HISS run on O-vacancy–2H complex near the interface of an amorphous Al2O3 overlayer on monolayer MoS2, 1.5 Å into the a-Al2O3 from interface 1 (remark: one site in one model; one charge is only metastable; includes a wider rearrangement of the stack; the defect moves or rebonds away from this site; the same calculation in HSE06 missed its lab check) finished: +2/0 transition energy above the valence-band top of single-layer MoS2 = 2.34 eV
r2SCAN+rVV10 run on interstitial O defect in the near-interface region of an amorphous HfO2/monolayer MoS2 stack, interface 1, depth 5.5 Å into a-HfO2, CN(Hf) = 1 and CN(O) = 1 for charge +1, CN(Hf) = 3 for charge -2 (remark: one site in one model; a metastable level in HSE06; the glass itself may hold the carrier; includes a wider rearrangement of the stack; the defect moves or rebonds away from this site; its depth differs with its charge; the same calculation in HSE06 missed its lab check) finished: 0/-1 transition energy above the valence-band top of single-layer MoS2 = 0.69 eV, -1/-2 transition energy above the valence-band top of single-layer MoS2 = 0.65 eV
TASK run on vacant O site near the amorphous SiO2/monolayer MoS2 interface, layer: amorphous SiO2, distance from interface 1: 5.1 Å, bonded atoms: 2 Si (remark: one site in one model; one charge is only metastable; not converged with the cell's size; the same calculation in HSE06 missed its lab check) finished: +2/0 transition energy above the valence-band top of single-layer MoS2 = -0.11 eV